rev-vdW-DF2 gives CH₃ adsorbed on an IrSi(011) slab (axes b < a < c), Si-terminated and precovered with 7.6 Si per nm² (1.57 nm² cell) a q_ads (Bader) of -0.64 e, an adsorption-induced work function change of -0.19 eV and a highest-frequency harmonic mode of the adsorbate of 3031 cm^-1.
rev-vdW-DF2 predicts that atomic H adsorbed on Ni/Si-terminated NiSi(111) precovered with 1.9 (EtCp) per nm² (1.54 nm² cell) has a q_ads (Bader) of -0.64 e, an adsorption-induced work function change of 0.03 eV and a highest-frequency harmonic mode of the adsorbate of 1999 cm^-1.
rev-vdW-DF2 gives BH3 adsorbed on Mo(110) precovered with 2.7 N(CH3)2 per nm² (1.12 nm² cell) a q_ads (Bader) of -0.76 e, an adsorption-induced work function change of -0.02 eV and a highest-frequency harmonic mode of the adsorbate of 2065 cm^-1.
rev-vdW-DF2 gives WCl₅ adsorbed on (112)-oriented, Si-terminated tetragonal WSi₂ after prior adsorption of 6.4 Cl atoms/nm² (1.24 nm² cell) (remark: the surface itself rearranges; the layer has a lower arrangement that the search missed; may include a further rebuilding of the surface) a q_ads (Bader) of -0.37 e, an adsorption-induced work function change of 0.07 eV and a highest-frequency harmonic mode of the adsorbate of 402 cm^-1.